Simulation summary

r2SCAN predicts that Bi3SbO7 (P-1) has a clamped-ion permittivity ε_∞ computed with the r2SCAN functional of 5.30.
r2SCAN predicts that RbAuF4 (I4/mcm) has a clamped-ion permittivity ε_∞ computed with the r2SCAN functional of 2.16.
r2SCAN gives Ba2SrUO6 (R-3) a clamped-ion permittivity ε_∞ computed with the r2SCAN functional of 3.90.
r2SCAN predicts that dittmarite-type KMgPO4·H2O has a clamped-ion permittivity ε_∞ computed with the r2SCAN functional of 2.43.
r2SCAN gives CsGaCl4 (I-4) a clamped-ion permittivity ε_∞ computed with the r2SCAN functional of 2.72.
r2SCAN predicts that Tl2PtCl6 (Fm-3m) has a clamped-ion permittivity ε_∞ computed with the r2SCAN functional of 4.28.
r2SCAN predicts that SrMg4S5 (R-3m) has a clamped-ion permittivity ε_∞ computed with the r2SCAN functional of 4.89.
r2SCAN gives CaPbCdCl6 (P-6) a clamped-ion permittivity ε_∞ computed with the r2SCAN functional of 4.32.